Crystal & Case & Functional & Remark & Quadrupole coupling C_Q of ¹⁷O [MHz] \\
\hline
a-InGaZnO4 cooled at a rate of 3 × 10¹² K/s & O atom (bonded to 2 In and 1 Ga at 1.83 to 2.23 Å), defect-free, quenched sample 5 & LAK on r2SCAN geometries & such values missed their lab check; a learned potential made the glass & 4.82 \\